First-principles data

DFT-PBEsol predicts that the (110) surface of BaAg2SiSe2Te2 [Fmm2] (14.5 Å film) has an ionization potential of 4.8 eV. TASK predicts that tetragonal MnFe$_{3}$N$_{4}$ [No. 121] has a N(E) within ~0.4 eV of E$_{F}$ of 0.711 states/eV per atom. HLE17 predicts that the (001) facet of cubic CsBH$_{4}$ (cesium tetrahydroborate) [No. 216] (3.6 Å slab) has a calculated electronic band gap of 6.6 eV. DFT-r2SCAN predicts that Cd substituting for Zn in ZnIn2SiO6 [R-3] (1 in 4) has a calculated width of the largest electronic gap close to E$_{F}$ of 2.167 eV and a calculated electronic gap between occupied and empty levels of 2.167 eV. DFT-PBEsol gives a neutral silver vacancy defect (v$_{\mathrm{Ag}}$) (site 1 of 5) in tetragonal Ag$_{12}$GaSn$_{3}$ [No. 123] (32-atom supercell) a N(E) within ~0.4 eV of E$_{F}$ of 0.310 states/eV per atom. mBEEF gives triclinic NbMo$_{3}$Se$_{7}$Te [No. 1] a N(E) within ~0.4 eV of E$_{F}$ of 0.373 states/eV per atom. DFT-HSE06 gives a neutral sulfur vacancy defect (v$_{\mathrm{S}}$) (site 4 of 5) in triclinic Pb$_{3}$Cd$_{3}$S$_{5}$Se [No. 1] (supercell size: 24 atoms, reference: pure elements) (remark: doubtful: it includes the strain energy of another functional's geometry) a formation energy of 2.1 eV. DFT (LDA) gives tetragonal WMo$_{2}$Cr [No. 99] a N(E) within ~0.4 eV of E$_{F}$ of 0.706 states/eV per atom. vdW-DF-C09 predicts that a neutral molybdenum-on-silicon antisite defect (Mo$_{\mathrm{Si}}$) in orthorhombic TiMoSi [No. 62] (24-atom supercell) has a N(E) within ~0.4 eV of E$_{F}$ of 0.643 states/eV per atom. SCAN+rVV10 gives Mg2RuH4 [Cmcm] a calculated width of the largest electronic gap close to E$_{F}$ of 1.123 eV and a calculated electronic gap between occupied and empty levels of 1.123 eV. DFT-r2SCAN gives BaCoGa6 [P4/mmm] a cell length a of 4.316 Å and a cell length c of 8.202 Å. DFT-PBEsol gives monoclinic CoRhNi$_{4}$Al$_{8}$ [No. 10] a N(E) within ~0.4 eV of E$_{F}$ of 0.265 states/eV per atom and a mixing energy relative to CoNi$_{2}$Al$_{4}$ and RhNi$_{2}$Al$_{4}$ in the R$\bar{3}$m structure of 1.743 meV per atom.